Computed values

| Formula | Method | Relative total energy (Ima2 phase taken as zero) [meV per atom] |
|---|---|---|
| perovskite SrNbNO₂ | MS2 | 52.30 |